{"compound": "Ti2Cu3", "space_group": "I4/mmm", "method": "hybrid DFT (HSE06)", "net magnetization [Bohr magnetons per atom]": 0.32}
{"compound": "MgTi2Co3", "space_group": "P4/mmm", "method": "DFT-PBEsol", "net magnetization [Bohr magnetons per atom]": 0.10}
{"compound": "rock salt neptunium nitride", "method": "PBEsol+SOC", "net magnetization [Bohr magnetons per atom]": 1.11, "measured": "saturation moment per atom 0.7 μB (NaCl type, extrapolated to 0 K)"}
{"compound": "Co4Ni", "space_group": "I4/m", "method": "DFT-PBEsol", "net magnetization [Bohr magnetons per atom]": 1.41}
{"compound": "CoNi3", "space_group": "Imm2", "system": "(1 0 0) face, thickness t = 7.3 Å", "method": "DFT-PBEsol", "net magnetization [Bohr magnetons per atom]": 0.96}
{"compound": "BaVSn2F8", "space_group": "P-1", "method": "DFT-PBEsol", "net magnetization [Bohr magnetons per atom]": 0.25}
{"compound": "LaVN2", "space_group": "P3121", "system": "(10-10) face, thickness t = 16.0 Å", "method": "DFT (LDA)", "net magnetization [Bohr magnetons per atom]": 0.11}
{"compound": "MnPSe4", "space_group": "C2/m", "system": "nanosheet, 1-layer slab", "method": "DFT-PBEsol", "net magnetization [Bohr magnetons per atom]": 0.37}